Computed values

Q: What does RPBE at r²SCAN's lattice give for Ga on As's site next to N on As's site in zinc-blende GaAs [F-43m] (charge -1, Cs symmetry) (remark: the cell may be too small)?
A: The average N–Ga bond length (4 bonds of the defect N, 64-site supercell, single k-point) is 2.069 Å.